| compound | symmetry | case | theory | remark | result |
|---|---|---|---|---|---|
| Fe5PtPd3Ni | P4mm | (110) surface, 5.6 Å film | HSE06 hybrid DFT | - | mean density of states in a window of roughly ±0.2 eV centred on E_F 0.288 states/eV per atom; degree of spin polarisation around E_F -26.54 %; largest local magnetic moment (spin contribution) 3.606 μB |
| In₂GaAl₂N₅ | No. 119 | neutral vacancy on the Al sublattice, 50-atom host supercell | r2SCAN+D4 | - | total magnetic moment per cell 3 μB; largest local magnetic moment (spin contribution) 0.606 μB |
| Ca₃Bi₃As₂PSe₂S | No. 1 | - | MACE-MPA-0 (machine-learned potential) | - | Hill shear modulus 28.96 GPa; VRH-averaged elastic modulus E 72.43 GPa; Γ-point frequency of the computational cell's topmost phonon branch 220.9 cm-1; ΔH_mix relative to Ca₃Bi₃As₂PS₃ (Cm) and Ca₃Bi₃As₂PSe₃ (Cm) -1.177 meV atom⁻¹; ν_H 0.251; longitudinal acoustic velocity (polycrystalline average) 3.891 km/s |
| CaAuSb(10-10) surface | No. 186 | 12.1 Å thick film | SG4 | doubtful: it includes the strain energy of another functional's geometry | surface energy γ 0.89 J m-2 |